Computed values

HSE06 ΔSCF on r²SCAN geometries gives a Ga atom (neighbours O at 1.79, 1.81 and 1.85 Å; H at 1.69 Å; nearest metal Ga at 3.02 Å; 1.69 Å from the defect) at an O vacancy holding one H (charge -1; as H on metal; the missing O was bonded to 2 Ga and 1 Zn; nearest metals Ga at 1.7 Å, Ga at 1.8 Å, Zn at 3.1 Å, Zn at 3.3 Å and In at 3.4 Å) in a-InGaZnO4 at a low density of 5.24 g/cm³ (remark: not checked against measurements; a learned potential made the glass; metals trap two of the electrons, and in HSE06 such forms are almost never as stable as charge +1; without the cell's charged background, about 0.2 eV higher per unit of positive charge) a Ga 2p binding energy relative to the average for gallium in the defect-free film of 0.00 eV.